Calculated properties

TaRh2 [Cmmm], (010) surface, 17.9 Å film; rev-vdW-DF2; WF: 4.99 eV
manganese(II) oxide [P4_2/mmc]; GGA-PBEsol; density of states within about 0.4 eV of the Fermi energy: 0.679 states/eV per atom; spin polarization ratio near the Fermi energy: -39.06 %; largest local magnetic moment (spin contribution): 2.843 μB; vs observed: MnO (phase not stated): ordered moment = 4.58 μB (for Mn, type-II antiferromagnetic phase)
TiPd3La2Ge4 [C222], Pt substitutional on Pd (5-fold site), substituted fraction x = 1/9; r²SCAN; substitutional energy: -0.46 eV
rhombohedral sodium niobate [R3c]; r²SCAN; highest Γ-point phonon frequency of the simulation cell: 916.2 cm^-1